DFT results

crystal  symmetry  system  functional  net spin moment of the cell [μB]  largest spin moment on one atom [μB]
Cs3Rb2AuBi2  R-3m  neutral Cs vacancy (next to 6 Bi, 2 Cs and 6 Rb), 32-atom cell  MS1  0.998  0.046